| Compound | Case | Method | Remark | Result |
|---|---|---|---|---|
| Si_Zn-doped MgZnO2 (Pmc21) at 6.25% site fraction, 1.3×10²¹ Si/cm³ | ordered-alloy model without spin-orbit coupling, periodic arrangement of neutral dopant atoms, undoped bulk r2SCAN cell dimensions | TASK on r2SCAN geometries | not checked against measurements | free electrons per dopant 2 |
| O-site-doped InGaZnO4 (R3m, H/(H + O) = 1 at.%, N_H = 4.9×10²⁰ cm⁻³) | Ga and Zn in separate layers, periodic neutral dopants, site beside 1 Ga and 3 Zn, undoped r2SCAN lattice, no SOC | LAK on r2SCAN geometries | not checked against measurements | free electrons per dopant 1 |
| MgZnO2 (Pmc21) with Al on 12.5% of the Zn sites (2.6×10²¹ cm⁻³) | ordered alloy, periodic array of neutral dopants, at the undoped r2SCAN lattice, no spin-orbit coupling | TASK on r2SCAN geometries | not checked against measurements | free electrons per dopant 1 |
| AlAs (F-43m) with Se on 1.56% of the As sites (3.4×10²⁰ cm⁻³) | periodic array of neutral dopants, at the undoped r2SCAN lattice, no spin-orbit coupling | r2SCAN meta-GGA | not checked against measurements | free electrons per dopant 1 |
| α-Ga2O3 (R-3c) with 1.56 at.% of the Ga sublattice occupied by Ge (6.5×10^20 cm^-3) | periodic dopants in the neutral charge state, lattice vectors of the r2SCAN-relaxed undoped host, spin-orbit effects omitted | LAK on r2SCAN geometries | not checked against measurements | free electrons per dopant 1 |
| 3C-SiC (F-43m) with S on 1.56% of the Si sites (7.6×10²⁰ cm⁻³) | periodic array of neutral dopants, at the undoped r2SCAN lattice, site symmetry -43m, no spin-orbit coupling | LAK on r2SCAN geometries | not checked against measurements; another form is close in energy, and other methods may prefer it | free electrons per dopant 2 |
| InAlP2, P-4m2 phase, with 3.12% of P replaced by Se (6.8 × 10^20 cm^-3) | ordered-alloy model without spin-orbit coupling, periodic arrangement of neutral dopant atoms, undoped bulk r2SCAN cell dimensions | TASK on r2SCAN geometries | not checked against measurements | free electrons per dopant 1 |
| BP (F-43m) with S on 6.25% of the P sites (2.7×10²¹ cm⁻³) | periodic array of neutral dopants, at the undoped r2SCAN lattice, no spin-orbit coupling | LAK on r2SCAN geometries | not checked against measurements | free electrons per dopant 1 |
| 2H-WS2 (P63/mmc) with Cl on 6.25% of the S sites (2.3×10²¹ cm⁻³) | bulk layered crystal, periodic array of neutral dopants, at the undoped r2SCAN+rVV10 lattice, site symmetry 3m, no spin-orbit coupling | HSE06 on r2SCAN+rVV10 geometries | not checked against measurements; another form is close in energy, and other methods may prefer it; one dopant per cell can't show mixed charge states | free electrons per dopant 1 |
| ZnSe (F-43m) at 6.25% Cl occupancy of the Se site (1.4×10²¹ Cl atoms per cm³) | periodic dopants in the neutral charge state, lattice vectors of the r2SCAN-relaxed undoped host, spin-orbit effects omitted | TASK on r2SCAN geometries | not checked against measurements | free electrons per dopant 1 |
| BAs (F-43m) with S on 6.25% of the As sites (2.3×10²¹ cm⁻³) | periodic array of neutral dopants, at the undoped r2SCAN lattice, no spin-orbit coupling | r2SCAN meta-GGA | not checked against measurements | free electrons per dopant 1 |
| In_Zn-doped MgZnO2 (Pmc21) at 12.5% site fraction, 2.6×10²¹ In/cm³ | ordered-alloy model without spin-orbit coupling, periodic arrangement of neutral dopant atoms, undoped bulk r2SCAN cell dimensions | TASK on r2SCAN geometries | not checked against measurements | free electrons per dopant 1 |
| α-Ga2O3 (R-3c) with Cl on 4.17% of the O sites (2.6×10²¹ cm⁻³) | periodic array of neutral dopants, at the undoped r2SCAN lattice, no spin-orbit coupling | LAK on r2SCAN geometries | not checked against measurements | free electrons per dopant 1 |
| cubic SrTiO3 (Pm-3m) containing 6.2×10²⁰ cm⁻³ substitutional Y on Sr sites (3.7% site fraction) | periodic dopants in the neutral charge state, lattice vectors of the r2SCAN-relaxed undoped host, spin-orbit effects omitted | TASK on r2SCAN geometries | not checked against measurements; forms that distort the whole host were lower | free electrons per dopant 1 |
| cubic ZnS (F-43m) containing 8.0×10²⁰ cm⁻³ substitutional Al on Zn sites (3.12% site fraction) | periodic dopants in the neutral charge state, lattice vectors of the r2SCAN-relaxed undoped host, spin-orbit effects omitted | HSE06 on r2SCAN geometries | not checked against measurements | free electrons per dopant 1; calculated band gap E_g of the undoped host 3.357 eV |
| fluorine-doped Zn2SnO4 (P4122) with F substituting on 1.56% of O sites (7.7×10²⁰ cm⁻³) | ordered neutral dopant array, site next to 3 zinc and 1 tin atoms, undoped r2SCAN cell, site symmetry 1, no spin-orbit coupling | TASK on r2SCAN geometries | not checked against measurements; another form is close in energy, and other methods may prefer it | free electrons per dopant 1 |